crystal & case & method & result \\
\hline
transition state of the gas-phase protolysis MoO2Br2 + CH3CH(CH3)OH → MoO2(CH3CH(CH3)O)Br + HBr & on the singlet potential energy surface & ωB97X-D3(BJ) & length of the breaking Mo–Br bond 2.99 Å; Mayer bond order for the Mo-Br bond being cleaved 0.40; length of the breaking H–O bond 1.34 Å; Mayer bond order for the H-O bond being cleaved 0.26; r_Mo–O (forming bond) 1.95 Å; MBO of the forming Mo–O bond 0.67 \\
reactant complex of the gas-phase reaction MoO2Br2 + Si(OOH)(OSiH3)3 → MoO2(OOSi(OSiH3)3)Br + HBr & singlet; second reactant: a molecular model of a hydroperoxide; surface modeled: silica & ωB97X-D3(BJ) & r_Mo–Br (bond cleaved in the reaction) 2.41 Å; Mo–Br Mayer BO (bond cleaved in the reaction) 1.00; r_H–O (bond cleaved in the reaction) 0.98 Å; H–O Mayer BO (bond cleaved in the reaction) 0.94; Mo–O distance (bond formed in the reaction) 3.37 Å; Mayer bond order of the new Mo–O bond made by the reaction 0.00 \\